Computed values

[PET-OMat-S (machine-learned potential)] HgCd3O4 (Pmmm), +1.5% uniaxial strain along [010]: frequency of the lowest Γ-point optical mode (negative values denote imaginary frequencies) = 63.34 cm^-1